Simulation summary

Crystal; Theory; Remark; Migration energy of the Ag–vacancy pair on Cu sites [eV]
Ag diffusion in bulk Cu; RPBE+D4; the same calculation in r2SCAN missed its lab check; 0.82